{"formula": "VCr3Te6", "sg": "R-3, no. 148", "xc": "PET-OMat-S (machine-learned potential)", "remark": "doubtful: the cell and its end members may not have kept one structure", "mixing energy relative to V2Te3 and Cr2Te3 in the R-3 structure [meV/atom]": -27.03}